{"formula": "B2Ru3Si2", "sg": "Cmmm, no. 65", "xc": "LDA", "remark": "doubtful: it includes the strain energy of another functional's geometry", "formation energy per atom [eV/atom]": -0.27}
{"formula": "TlSe-type GaInSe2", "case": "started as I4/mcm", "xc": "SCAN", "remark": "doubtful: it includes the strain energy of another functional's geometry", "formation energy per atom [eV/atom]": -0.53}
{"formula": "AgCu3Pd5", "sg": "I-4m2, no. 119", "xc": "vdW-DF2", "remark": "doubtful: it includes the strain energy of another functional's geometry", "formation energy per atom [eV/atom]": 0.20}
{"formula": "BiGe2S6Sb", "sg": "Cm, no. 8", "xc": "PBEsol", "formation energy per atom [eV/atom]": -0.28}
{"formula": "Br3RbTi", "sg": "P63/mmc, no. 194", "xc": "PBEsol", "formation energy per atom [eV/atom]": -1.51}
{"formula": "LuRuZn4", "sg": "F-43m", "xc": "HSE06", "formation energy per atom [eV/atom]": -0.32}
{"formula": "RhRuZr6", "sg": "I4/mmm, no. 139", "xc": "OFR2", "remark": "doubtful: it includes the strain energy of another functional's geometry", "formation energy per atom [eV/atom]": -0.35}
{"formula": "CdCuO2", "sg": "I-42d, no. 122", "xc": "MS1", "remark": "doubtful: it includes the strain energy of another functional's geometry", "formation energy per atom [eV/atom]": -0.67}